* NbS2 (niobium disulfide) in C2/m, no. 12: rev-vdW-DF2 E_f -1.19 eV atom⁻¹; vs expt.: NbS2 (phase not stated): formation enthalpy = -356 kJ/mol (298.15 K)
* Co4Ga3Sn in P4/mmm: r2SCAN meta-GGA E_f -0.04 eV atom⁻¹
* Hf2ZrSn2Se10 in P-3m1, no. 164, biaxially strained by -1% in the (0001) plane: HSE06+D3 cell volume per atom 25.7 Å³/atom
* tetragonal BaTiO3 in P4mm, +1.2% uniaxial strain along [110]: CHGNet 0.3.0 (machine-learned potential) E(ε) − E(0) 1.206 meV/atom, uniaxial stress σ (positive in tension) 2.505 GPa
* RbAg2PS4 in I-42m, no. 121: DFT (PBEsol) bulk modulus 46 GPa
* Pb4CaO5 in I4/m, no. 87: r2SCAN meta-GGA bulk modulus 46 GPa
* MoReS2Te2 in Imm2, no. 44, biaxially strained by -0.8% in the (001) plane: rev-vdW-DF2 computed band gap 0.00 eV
* Eu2H3Cl in P-3m1, no. 164, biaxially strained by +2.4% in the (0001) plane: DFT (PBEsol) total magnetic moment per atom 2.33 Bohr magnetons per atom
* Ru4NiAl5 in C2/m, on the lattice of Ru4NiSi5: DFT (PBEsol) average nearest-neighbor distance 2.485 Å, mean bond length between the Al site and its 14 nearest neighbours 2.674 Å
* Ti4Se7Te in P3m1, no. 156: DFT-LDA N(E) within ~0.4 eV of E_F 0.427 states/eV per atom
* ScZr5 in Cm, no. 8: HSE06 hybrid DFT cell volume per atom 23.6 Å³/atom
* Ba3CaHf2O8 in P-3m1, no. 164: HSE06 hybrid DFT computed smallest valence-to-conduction band gap at the same k-point 5.235 eV